{"compound": "a-InGaZnO₄ at a low density of 5.24 g/cm³", "system": "O atom (neighbours Ga at 1.79 Å (which has 4 O), In at 2.10 Å (5 O), In at 2.21 Å (5 O); 2.0 Å from the defect) at an O vacancy holding one H (charge -1; as H on metal; the missing O was bonded to 1 In, 1 Ga and 1 Zn; nearest metals Ga at 1.8 Å, Zn at 2.1 Å, In at 2.3 Å, Zn at 2.9 Å and Zn at 3.2 Å)", "method": "HSE06 on r2SCAN geometries", "remark": "such values missed their lab check; a learned potential made the glass; it may ionize in a larger cell; metals trap two of the electrons, and in HSE06 such forms are almost never as stable as charge +1", "¹⁷O quadrupolar coupling constant C_Q [MHz]": 5.82, "η (EFG)": 0.63}